Calculated properties

Crystal  Space group  Case  Theory  Remark  Largest spin moment on one atom [μB]
Pt2MnSe6  C2/m  atomically thin sheet, 1 layer  r2SCAN meta-GGA  -  3.344
MoO2  -  (111)-oriented film, about 8 Å thick, with S for the outermost O  HSEsol  -  1.405
V2AgO6  P-1  -  PBEsol+U  -  0.421
CrInCs2I5Cl  I4mm  -  DFT-LDA  not the ground state  3.396
Fe2Pt2Pd5  C2/m  (010) surface, 3.8 Å film  r2SCAN meta-GGA  doubtful: the result may have an error that comes from the set-up or the analysis  3.534
Sr2OTe  P4/nmm  Bi substituting for Te, 1 in 8  r2SCAN+rVV10  doubtful: differences from other cells or methods may come from unequal k-meshes, smearings or other settings  0.514
Rb2PuCl6  P-3m1  (10-10) surface, 6.3 Å film  HSE06 hybrid DFT  -  3.901
Mn2Cr3GaS8  R-3m  -  GAM  -  4.340
NiInO3  Pnma  (100) face, 10.6 Å film  HSE06 hybrid DFT  -  1.014
Fe2ZrBa3O9  P-3m1  -  r2SCAN meta-GGA  -  3.403
CsRb2IrO4  I-4m2  -  vdW-DF-C09  -  0.928
NiInF6  R-3  (10-10) face, 7.3 Å film  HSE06 hybrid DFT  -  2.191
Rb3OI  P6_3/mmc  neutral Va_O center, 30-atom cell  DFT-LDA  -  0.000
IrRh2CoAl4  R-3m  (11-20) surface, 6.2 Å film  DFT (PBEsol)  -  0.494
Ti2TaO6  P4_2/mnm  (001) face, 4.5 Å film  r2SCAN+D3(BJ)-ATM  -  0.370
Cu2LaO4  I4_1/a  Hg_Cu center, 1 in 8  HSE06 hybrid DFT  doubtful: the cells may differ in a second way, such as a distortion that only some of them made, so their differences needn't come from the stated change  0.712